Computed values

With GGA-PBEsol, we obtain for the (100) surface of HfZrO4 (I-4m2) (4.0 Å film) an EA of 2.88 eV.